r²SCAN+rVV10//rev-vdW-DF2 run on transfer of one hydrogen atom from H2O* to the surface, leaving OH*, on Ru(0001) initially covered with 1.9 Cp rings/nm², 1.59 nm² surface supercell (remark: the same calculation in rev-vdW-DF2 missed its lab check on clean surfaces' barriers) finished: activation barrier relative to the adsorbed reactant = 0.64 eV, reverse activation barrier from the separately adsorbed products = 1.27 eV